{"formula": "MgZnO2", "sg": "P-4m2", "case": "-1% uniaxial strain along [001]", "xc": "r2SCAN", "lattice constant a [Å]": 3.253, "lattice constant c [Å]": 4.457, "density [g/cm³]": 4.284, "mean distance to the nearest neighbour [Å]": 1.966, "shortest distance from Mg to its first shell of neighbours [Å]": 1.961, "longest distance from Mg to its first shell of neighbours [Å]": 1.961}
{"formula": "Cs2CaCdBi2", "sg": "P-4m2, #115", "xc": "HSE06", "calculated smallest direct gap [eV]": 0.796}
{"formula": "MoPt2-type CrNi2", "sg": "Immm", "xc": "r2SCAN", "lowest optical phonon at the zone centre (negative if imaginary) [cm⁻¹]": 187.1}
{"formula": "LuScZnIn", "sg": "I4/mmm, #139", "case": "+3% biaxial strain in the (110) plane", "xc": "PBEsol", "volume [Å³/atom]": 21}
{"formula": "MnAl (manganese aluminum)", "sg": "P4/mmm, #123", "case": "at 10 GPa", "xc": "WC", "magnetic moment [μB/atom]": 0.9}
{"formula": "Fe5Ga", "sg": "Cmmm, #65", "xc": "r2SCAN", "lowest optical phonon at the zone centre (negative if imaginary) [cm⁻¹]": 106.8}
{"formula": "CeFeGe3", "sg": "I4mm, #107", "case": "+2% uniaxial strain along [001]", "xc": "PBEsol", "remark": "doubtful: the average over energy may be far from the value at the Fermi level itself, and can even change the other way", "density of states within about 0.2 eV of the Fermi level [states/eV per atom]": 1.105}
{"formula": "Z phase (NbCrN)", "case": "-1% uniaxial strain along [001]", "xc": "PBEsol", "remark": "without LO-TO splitting", "highest zone-center phonon [cm-1]": 605}
{"formula": "Cu2In2Sb", "sg": "P-3m1, #164", "xc": "PBEsol", "bulk modulus [GPa]": 72}
{"formula": "Sr2InO3H", "sg": "I4mm", "xc": "PBEsol", "hole mass (harmonic mean over directions) [m_e]": 0.695}
{"formula": "In3AlAs4", "sg": "P3m1, #156", "case": "+1.5% biaxial strain in the (0001) plane", "xc": "HSE06", "lattice constant a [Å]": 4.297, "lattice constant c [Å]": 13.83, "density [g/cm³]": 5.040, "mean distance to the nearest neighbour [Å]": 2.589, "shortest distance from As to its first shell of neighbours [Å]": 2.469, "longest distance from As to its first shell of neighbours [Å]": 2.660}
{"formula": "TiAs2O6F2", "sg": "P-3m1, #164", "xc": "r²SCAN+D3(BJ)", "remark": "doubtful", "electron effective mass [m_e]": 1.03}